DFT results

Calculations on rutile tantalum(IV) oxide (+1.5% [100] uniaxial strain) with v2-sregTM yield a D(E) averaged from about 0.2 eV below to about 0.2 eV above EF of 0.374 states/eV per atom.
With HSE06 hybrid DFT, we obtain for Hf2SSeTe2 in #25 (under 2 GPa pressure) a theoretical electronic band gap of 0.0 eV.
Calculations on TaHfCSi in #160 with DFT (PBEsol) yield a ΔHf of -0.6 eV/atom.
With r2SCAN meta-GGA, we obtain for Al2Ga2BAs5 in #8 (Cm configuration, 53% heteroatomic pairs) an atomic volume of 21 Å3/atom.
Calculations on gamma-titanium monoaluminide (+1.5% [110] uniaxial strain) with r2SCAN meta-GGA yield a lowest Γ-point phonon frequency excluding acoustic modes (imaginary reported as negative) of 272.9 cm⁻¹.
Calculations on AgInTe2 in I-42d with PET-OMAD-S+D3(BJ) (machine-learned potential) yield a B0 of 49 GPa. Measurements on it find a bulk modulus of 29.6 GPa (chalcopyrite).
Calculations on Zn2BaSi in #160 with DFT (PBEsol) yield a ΔHf of -0.2 eV/atom.
Calculations on Ni2Co2GeSi in #99 (lattice parameters set to Pt2Ni2GeSi values) with DFT (PBEsol) yield a mean nearest-neighbour (NN) spacing of 2.340 angstrom and a mean Co-site bond distance (CN = 13) of 2.789 angstrom.
Calculations on NiTiLa in #62 with r2SCAN meta-GGA yield an atomic volume of 21 Å3/atom.
Calculations on Nb3HfCN2 in #44 with r2SCAN meta-GGA yield a ΔHf of -1.2 eV/atom.
With DFT (PBEsol), we obtain for CoZnNaH6 in #149 an atomic volume of 9 Å3/atom.
Calculations on C4Te6 in #14 with HSE06+D3(BJ) (remark: doubtful: it includes the strain energy of another functional's geometry) yield a ΔHf of 0.9 eV/atom.
Calculations on PuSe2 in P4/nmm with DFT (PBEsol) yield a net spin moment of 1.7 μ_B/atom.
Calculations on ZnSr2O3 in #164 with SevenNet-l3i5 (machine-learned potential) (remark: without LO-TO splitting) yield a highest Γ-point phonon frequency of 441 cm⁻¹.
With PET-OMat-S (machine-learned potential), we obtain for AuAg2K3As2 in #12 ((001) in-plane biaxial strain of +2.4%, no out-of-plane cell relaxation) an E_strain of 4.176 meV atom⁻¹ and a half-trace of the in-plane stress tensor (compression negative) of 0.876 GPa.
With DFT (PBEsol), we obtain for Zn4CuAu in #12 (remark: without LO-TO splitting) a highest Γ-point phonon frequency of 198 cm⁻¹.
Calculations on Na3VTe4 in R3m (at 3 GPa) with DFT-LDA yield an atomic volume of 25 Å3/atom.
With rev-vdW-DF2, we obtain for WS3 (tungsten(VI) sulfide) in #60 (under 0.5 GPa pressure) an atomic volume of 24 Å3/atom.
With r2SCAN+SOC, we obtain for Au3Ta in #139 an atomic volume of 17 Å3/atom.
With DFT (PBEsol), we obtain for NbPt2Ni in I4/mmm an atomic volume of 14 Å3/atom.
Calculations on FeCo3Ge in Cmcm with r2SCAN meta-GGA yield a unit cell dimension a of 4.003 angstrom, a unit cell dimension b of 14.29 angstrom, a c of 4.008 angstrom, a ρ of 8.847 g/cm^3, a mean nearest-neighbour (NN) spacing of 2.448 angstrom and a shortest Ge–X distance (X in the first shell) of 2.452 angstrom.
Calculations on Mn2Fe3Pt2Ni in Pmm2 (at 6 GPa) with r2SCAN meta-GGA (remark: not the ground state) yield a unit cell dimension a of 3.487 angstrom, a unit cell dimension b of 5.475 angstrom, a c of 5.491 angstrom, a ρ of 11.50 g/cm^3, a mean nearest-neighbour (NN) spacing of 2.590 angstrom and a shortest Fe–X distance (X in the first shell) of 2.579 angstrom.
With AM05, we obtain for MgCdCoAs2O8 in P1 (-0.8% biaxial strain in the (001) plane) a net spin moment of 0.2 μ_B/atom.
Calculations on Nb3TiCN3 in #160 with r2SCAN meta-GGA yield a D(E) averaged from about 0.2 eV below to about 0.2 eV above EF of 0.338 states/eV per atom.